Computed values

Within RPBE, fcc Cu Σ3(112)[1-10] symmetrical tilt grain boundary with In solute (Γ = 1/0.63 atoms/nm²) (remark: only its sign in r2SCAN was checked against measurements) is found to have a Rice-Wang change in cleavage work per impurity atom (negative when embrittling), impurity left in place on cleavage of -0.37 eV.